DFT results

- interstitial H near the polar-face SiO2/4H-SiC interfaces, model 3, 2.3 Å into the 4H-SiC from interface 2, the C face, (000-1), of 4H-SiC against SiO2, bonded to 1 C at charge +1, bonded to 3 Si at charge -1: DFT-HSE06 (remark: one site in one model; its depth differs with its charge) integrated spin density in charge state -1 0.00 Bohr magnetons, nearest-neighbour distance of the H atom (H–Si), q = -1 1.754 angstrom, IAO atomic charge of H for the defect in charge state -1 -0.30 e